DFT results

| formula | space group | system | method | remark | magnetization M [μ_B/atom] |
|---|---|---|---|---|---|
| MnPd | P4/mmm | [001] axis strained uniaxially by +1.5% | DFT-LDA | - | 0.0 |
| Pt5Ni | P4/mmm | magnetic moments reversed on every other (001) plane | DFT (PBEsol) | doubtful | 0.0 |
| FePtNi3 | Cmcm | on the lattice of FeCoNi3 | SOGGA | - | 0.9 |
| Co6Li2CdSi3 | Cmmm | keeping the Co6Zn2CdSi3 lattice | EV93 | - | 0.1 |
| NiPd2Fe | P4/mmm | under biaxial strain of +2% in the (001) plane | WC | - | 1.1 |
| TiNi7 | P-6m2 | on the lattice of VNi7 | AM05 | - | 0.1 |
| ScTiCu4Ga2 | P4/mmm | - | r2SCAN meta-GGA | - | 0.1 |
| LaFe3Sn6 | Pmmn | - | DFT (PBE) | - | 0.2 |
| Mn3FeSn2F12 | C2 | - | HSE06 hybrid DFT | - | 1.1 |
| Hf2MoCo6Al3 | P4/mmm | on the lattice of Ti2MoCo6Al3 | r2SCAN meta-GGA | doubtful | 0.4 |
| TiTaFeNi | F-43m | - | DFT (PBEsol) | - | 0.0 |
| ZnNiO2 | R3m | 90° spin spiral | DFT (PBEsol) | - | 0.0 |